Computed values

When (1,3-cyclohexadiene)(p-cymene)ruthenium adsorbed on a full inhibitor layer of acetic acid (bound by AcOH → C2H3O2* + ½ H2; 5.6 per nm²), less one molecule per cell, on TiN (100), bare (1.78 nm² surface unit cell) is calculated with transition-state theory on r²SCAN+rVV10 (remark: not checked against measurements; with estimated vibrations), the Arrhenius activation energy of molecular desorption (250 °C) is 0.99 eV, the log10 of the prefactor of molecular desorption in s⁻¹ (250 °C) is 18.9, the log10 of the rate constant of molecular desorption in s⁻¹ (150 °C) is 7.1, the log10 of the rate constant of molecular desorption in s⁻¹ (250 °C) is 9.4 and the log10 of the rate constant of molecular desorption in s⁻¹ (350 °C) is 10.9. We ran r²SCAN+rVV10 on the reaction Hf(NMe2)4 → C8H23HfN4* + H* (by C-H scission; Hf(NMe2)4 = tetrakis(dimethylamido)hafnium) at a full inhibitor layer of aniline (bound by aniline → C6H6N* + ½ H2; 3.3 per nm²), less one molecule per cell, on bare Ru(10-10) (0.92 nm² cell) (remark: not checked against measurements; crowded by its periodic images; r2SCAN+rVV10's magnetism here may be an artefact) and found that its activation barrier (from the adsorbed state) is 0.58 eV. When the reaction Hf(NMe2)4 → Hf(NMe2)3* + NMe2* (Hf(NMe2)4 = tetrakis(dimethylamido)hafnium) at a full inhibitor layer of aniline (bound by aniline → C6H6N* + ½ H2; 3.5 per nm²) on 0.50 ML O/W(110) in the (2×1) phase (3-fold hollow sites) (1.70 nm² surface unit cell) is calculated with rev-vdW-DF2//r²SCAN+rVV10 (remark: not checked against measurements; from a constrained structure, not a true saddle; the inhibitors move aside, over an unknown barrier), the transition-state energy (relative to the separated reactants) is 1.97 eV and the activation barrier (from the adsorbed state) is 2.50 eV. When the reaction O-[C10H23Si]* + MoO2Cl2 → O-MoOCl2(O[C10H23Si])* at a full inhibitor layer of (dimethylamino)dimethyl(octyl)silane (bound by SiMe2(nOct)(NMe2) + H* → SiC10H23* + C2H7N; 2.8 per nm²), less one molecule per cell, on amorphous SiO2 film surface with an areal OH density of 4.1/nm² (1.45 nm² surface unit cell, gas-phase pressure of 10 Pa) is calculated with transition-state theory on HSE06-D3(BJ)//r²SCAN+rVV10 (remark: not checked against measurements; one patch of a glass that a learned potential made; the product can fall back, so it assumes a further step that takes 1 s; the reference layer relaxed to a lower form; the slab has a lower form; with estimated vibrations), the log10 of the net rate per site in s⁻¹, ignoring competing reactions (250 °C) is -12.2, the log10 of the net rate per site in s⁻¹, ignoring competing reactions (400 °C) is -11.5 and the log10 of the net rate per site in s⁻¹, ignoring competing reactions (550 °C) is -12.0. When the reaction [C6H4N3]* + HfCp(NMe2)3 → NMe2* + [C6H4N3]Hf(C5H5)(NMe2)2* (HfCp(NMe2)3 = (cyclopentadienyl)tris(dimethylamido)hafnium) at a full inhibitor layer of benzotriazole (bound by benzotriazole + OH* → C6H4N3* + H2O; 4.2 per nm²) on amorphous HfO2 with 6.7 OH per nm² (1.19 nm² cell, gas at 10 Pa) is calculated with transition-state theory on HSE06-D3(BJ)//r²SCAN+rVV10 (remark: not checked against measurements; a higher saddle may lie on the way; a product has no bond to the surface, and might desorb; from a constrained structure, not a true saddle; one patch of a glass that a learned potential made; with estimated vibrations), the log10 of the reverse rate constant in s⁻¹ (250 °C) is -14.9. When the reaction Mo(NtBu)2(NMe2)* + H2 → MoH(NtBu)2* + HNMe2 on β-Si3N4(0001) with 6.0 OH and 6.0 NH per nm², carrying the product of O-H* + Mo(NtBu)2(NMe2)2 → O-Mo(NtBu)2(NMe2)* + HNMe2 (1.50 nm² surface unit cell) is calculated with optB88-vdW//r²SCAN+rVV10 (remark: not checked against measurements; the precursor's own reaction is doubtful; the reference surface relaxed to a lower form; the slab has a lower form), the transition-state energy (relative to the separated reactants) is 1.44 eV, the reaction energy (from the separated reactants to the adsorbed products) is -0.02 eV, the reaction energy (from the separated reactants to the separated products) is 1.06 eV and the desorption energy of the gaseous product is 1.07 eV. We ran transition-state theory on r²SCAN+rVV10 on bis(ethylcyclopentadienyl)ruthenium adsorbed on a full inhibitor layer of 1-hexene (bound by BuCHCH2 → C6H11* + ½ H2; 2.7 per nm²), less one molecule per cell, on clean Cu(111) surface (1.48 nm² surface unit cell, gas-phase pressure of 10 Pa) (remark: not checked against measurements; the inhibitors move aside, over an unknown barrier; with estimated vibrations) and found that its log10 of the equilibrium fractional coverage by the intact molecule, ignoring reactions (250 °C) is -3.2.